Computed values

Task: estimate the HSE06 result for In3S4 (Cmmm) (-3% uniaxial strain along [010]).
Answer: density of states within about 0.2 eV of the Fermi energy 0.120 states/eV per atom

Q: What does PBEsol give for YIrGe2 (Cmcm, no. 63) (under an applied pressure of 6 GPa)?
A: The density of states within about 0.2 eV of the Fermi energy is 0.400 states/eV per atom.

Task: estimate the LDA result for NpPt2 (Fd-3m).
Answer: density of states within about 0.2 eV of the Fermi energy 2.333 states/eV per atom, near-EF spin polarization 85.94 % and maximum site-projected spin moment 3.592 μB

Q: What does PBEsol give for V3Al (P6_3/mmc, no. 194) (remark: doubtful: the average over energy may be far from the value at the Fermi level itself, and can even change the other way)?
A: The density of states within about 0.2 eV of the Fermi energy is 1.574 states/eV per atom.

Task: estimate the AM05 result for In3Sb2As (I4/mmm) (+0.8% uniaxial strain along [110]).
Answer: density of states within about 0.2 eV of the Fermi energy 0.582 states/eV per atom

Q: What does SCAN+rVV10 give for Ba2PtO2F2 (I4/mmm)?
A: The density of states within about 0.2 eV of the Fermi energy is 0.354 states/eV per atom.

Q: What does PBEsol give for Ti2NbAl (P4/mmm, no. 123)?
A: The density of states within about 0.2 eV of the Fermi energy is 1.059 states/eV per atom, the mean magnitude of the group velocity on the Fermi surface is 3.343 10⁵ m/s, the modulus of rigidity (Hill average) is 54.85 GPa, the Young's modulus E in the Hill approximation is 144.1 GPa, the elastic tensor component C11 is 176.1 GPa and the elastic tensor component C12 is 120.4 GPa.

Q: What does OFR2 give for LaPtPb2Si (I4mm, no. 107) (-1.2% uniaxial strain parallel to [110])?
A: The density of states within about 0.2 eV of the Fermi energy is 0.311 states/eV per atom.

Q: What does r²SCAN give for Y4Al5Zn (Amm2, no. 38) (+1% uniaxial strain parallel to [100])?
A: The density of states within about 0.2 eV of the Fermi energy is 0.723 states/eV per atom, the energy difference ΔE with respect to the unstrained lattice is 0.814 meV/atom and the stress along the uniaxial loading direction (positive for tension) is 1.232 GPa.

Task: estimate the LAK result for ZnGeSb (P-3m1, no. 164).
Answer: density of states within about 0.2 eV of the Fermi energy 0.155 states/eV per atom

Task: estimate the HSE06 result for NiCo4Ge2 (R-3m) (remark: doubtful: the cells may be in different spin or electronic states, so their differences needn't come from the stated change).
Answer: density of states within about 0.2 eV of the Fermi energy 0.466 states/eV per atom, near-EF spin polarization -39.70 % and maximum site-projected spin moment 1.487 μB

Q: What does MS1 give for BaMoSe3 (P6_3/mmc, no. 194) (under an applied pressure of 3 GPa)?
A: The density of states within about 0.2 eV of the Fermi energy is 0.388 states/eV per atom, the near-EF spin polarization is 64.66 % and the maximum site-projected spin moment is 1.300 μB.

Task: estimate the optB86b-vdW result for CrNi3 (Pmmm, no. 47) (remark: doubtful: the cells may be in different spin or electronic states, so their differences needn't come from the stated change).
Answer: density of states within about 0.2 eV of the Fermi energy 1.323 states/eV per atom

Task: estimate the HSE06 result for SrTaO3 (I4/mcm, no. 140).
Answer: density of states within about 0.2 eV of the Fermi energy 0.200 states/eV per atom

Q: What does LDA give for Ti2SiCrC4 (P3m1, no. 156)?
A: The density of states within about 0.2 eV of the Fermi energy is 0.340 states/eV per atom, the near-EF spin polarization is 1.64 % and the maximum site-projected spin moment is 1.466 μB.

Task: estimate the PBEsol result for YNiGe2 (Cmcm, no. 63) (+3% biaxial strain in (010), no Poisson relaxation).
Answer: density of states within about 0.2 eV of the Fermi energy 0.414 states/eV per atom, energy difference ΔE with respect to the unstrained lattice 19.72 meV/atom and mean in-plane normal stress in the tension-positive convention 5.888 GPa